Calculated properties

Compound	Symmetry	Case	Functional	Remark	Result
TlIn3Se4	I422	-	r2SCAN	-	shear modulus 14 GPa; Young's modulus 36 GPa
cubic BN(110)/AlN(11-20) interface	-	-	r2SCAN+rVV10	-	work of separation 1.18 J/m²; shortest distance across 1.44 Å; interface dipole 1.10 eV
amorphous Si0.6Sc0.4O1.8 on GaN	-	-	r2SCAN	a learned potential made the glass	insulator density 2.68 g/cm³; insulator's optical permittivity 2.72
Fm-3m HfO2(111) on P63/mmc SrIn2P2(0001)	-	-	r2SCAN+rVV10	-	work of separation 0.851 J/m²; shortest distance across 2.15 Å; interface dipole -0.158 eV
In0.4375Ga0.5625As0.5625P0.4375/GaAs1−xPx (x = 0.4375) on GaAs(001)	-	-	HSE06 with spin–orbit coupling	-	electron barrier from the first layer into the second 0.361 eV; hole barrier from the first layer into the second 0.0295 eV; calculated first layer's gap 1.28 eV; calculated second layer's gap 1.67 eV
Mg(OH)2/BiITe vdW heterojunction	-	-	r2SCAN+rVV10 with HSE06 band edges	-	electron barrier from the lower sheet into the upper 3.60 eV
Zr2Ga3	Fdd2	(311) surface	r2SCAN	-	surface energy 1.79 J/m²
Zr(10-11)/ScNiSb(100) interface	-	-	r2SCAN+rVV10	-	shortest distance across 2.42 Å; interface dipole 0.307 eV
BiOCl/WSTe vdW heterojunction	-	-	HSE06 with r2SCAN's spin-orbit shift	unreliable, as it has next to no gap	calculated lower sheet's gap 1.65 eV; calculated upper sheet's gap 3.51 eV
SrO(100)/rhombohedral Al2O3(11-23) interface	-	-	r2SCAN+rVV10	-	work of separation 2.08 J/m²; shortest distance across 1.76 Å; interface dipole -2.15 eV
MoSi2(110)/MoSe2(0001) interface	-	-	r2SCAN+rVV10	this method failed a lab check: work of separation	work of separation 0.664 J/m²
chalcopyrite magnesium silicon arsenide	-	-	r2SCAN	-	bulk modulus 66 GPa